DFT results

## MgAl2SiO6 [R3, no. 146]
SevenNet-l3i5 (machine-learned potential) results
lowest zone-center optical phonon frequency (negative if imaginary): 267.3 cm-1